Computed values

formula  space group  system  functional  lattice parameter a [Å]  b-axis lattice constant [Å]  c-axis length [Å]  density [g cm⁻³]  average nearest-neighbour interatomic distance [Å]  minimum first-shell distance around V [Å]
Ti3V2N4  C2/m, #12  at 12 GPa  DFT-r2SCAN  9.620  2.906  7.266  5.823  2.002  1.947